Computed values

formula & symmetry & case & functional & γ_surf [J/m^2] \\
\hline
Ag3CuS3 & P21/m & (011) surface & r2SCAN meta-GGA & 0.22 \\